{"formula": "adsorbed Fe6 cluster on otherwise adsorbate-free wurtzite ZnO(10-10)", "xc": "r2SCAN+rVV10", "remark": "this method missed its lab check; reactions weren't searched for, so a lower one may exist", "energy of the surface-bond-breaking configuration relative to the lowest-energy intact configuration [eV]": -0.63}
{"formula": "a 6-atom W cluster on bare monoclinic ZrO2(-111)", "xc": "r2SCAN+rVV10", "remark": "this method missed its lab check; reactions weren't searched for, so a lower one may exist", "energy of the surface-bond-breaking configuration relative to the lowest-energy intact configuration [eV]": -0.12}
{"formula": "Mo_5 cluster on the clean IrO2(110) surface", "xc": "r2SCAN+rVV10", "remark": "the thin slab distorts; this method missed its lab check; reactions weren't searched for, so a lower one may exist", "energy of the surface-bond-breaking configuration relative to the lowest-energy intact configuration [eV]": -1.36}
{"formula": "Pd_2/1T-SnS2 (monolayer)", "xc": "r2SCAN+rVV10", "remark": "this method missed its lab check; reactions weren't searched for, so a lower one may exist", "energy of the surface-bond-breaking configuration relative to the lowest-energy intact configuration [eV]": -0.49}
{"formula": "Rh_5 cluster on TiN(111) with NH at 100% of the next-layer N sites", "xc": "r2SCAN+rVV10", "remark": "an idealized termination; this method missed its lab check; reactions weren't searched for, so a lower one may exist", "energy of the surface-bond-breaking configuration relative to the lowest-energy intact configuration [eV]": -2.18}
{"formula": "Ru_2 on the (101) surface of α-cristobalite SiO2 bearing 4.9 Cl atoms per nm²", "xc": "r2SCAN+rVV10", "remark": "this method missed its lab check; reactions weren't searched for, so a lower one may exist", "energy of the surface-bond-breaking configuration relative to the lowest-energy intact configuration [eV]": -2.43}
{"formula": "Ni_n (n = 3) on O-precovered W(110) (½ ML O in threefold hollows, 2×1 periodicity)", "xc": "r2SCAN+rVV10", "remark": "this method missed its lab check; reactions weren't searched for, so a lower one may exist", "energy of the surface-bond-breaking configuration relative to the lowest-energy intact configuration [eV]": 0.28}